DFT results

KF(100)/Bi₂TeO₅(100) interface by r2SCAN+rVV10 -> work of separation 0.470 J/m², shortest distance across 2.72 Å, interface dipole -0.779 eV
AlAs0.5625Sb0.4375/In0.1875Al0.8125As0.6875Sb0.3125 on InP(001) by HSE06 + SOC -> electron barrier from the first layer into the second 0.104 eV, hole barrier from the first layer into the second -0.0342 eV, theoretical first layer's gap 1.55 eV, theoretical second layer's gap 1.62 eV
Nb₂AlC(0001) contact to ZnSnF₆(011̄2) by r2SCAN+rVV10 with HSE06 band edges (remark: this method failed a lab check: a barrier's change between two metals on one substrate) -> electron barrier 0.333 eV, hole barrier 5.99 eV
CrB(010)/MgO(100) interface by r2SCAN+rVV10 (remark: this method failed a lab check: work of separation) -> work of separation 3.11 J/m²